Simulation summary

| crystal | space group | theory | volume per atom [Å3/atom] |
|---|---|---|---|
| NaAlSnTeSe3 | P1 | PBEsol | 30.5 |